First-principles data

rev-vdW-DF2 run on Rh(CH3C(O)CHC(CH2)O)(acac)2 adsorbed on Rh(100), acac: acetylacetonate finished: shortest Rh_ads–Rh_surf distance = 2.49 Å, minimum bond length from adsorbed-species carbon to surface rhodium = 2.12 Å, minimum bond length from adsorbed-species oxygen to surface rhodium = 2.01 Å, maximum C-C bond length within the adsorbate = 1.52 Å, d_max(Rh-O) within the adsorbate = 2.16 Å, d_max(C-O) within the adsorbate = 1.37 Å
rev-vdW-DF2 run on Rh(CH2CHCH2)(CO)2* on Si-terminated RhSi(011) (MnP prototype, b < a < c) at a preadsorbed Rh coverage of 20.2 nm⁻², A = 1.58 nm² (remark: an adsorbed state may be short-lived; it may split as it lands) finished: shortest Rh_ads–Rh_surf distance = 2.62 Å, minimum bond length from adsorbed-species carbon to surface rhodium = 1.97 Å, minimum bond length from adsorbed-species oxygen to surface rhodium = 2.16 Å, d_max(Rh-C) within the adsorbate = 2.29 Å, maximum C-C bond length within the adsorbate = 1.46 Å, d_max(C-O) within the adsorbate = 1.25 Å